Simulation summary

Ge4SnSiN8 [No. 6] was studied in r2SCAN+rVV10 (remark: doubtful: it includes the strain energy of another functional's geometry), where its formation energy per atom equals -0.32 eV per atom.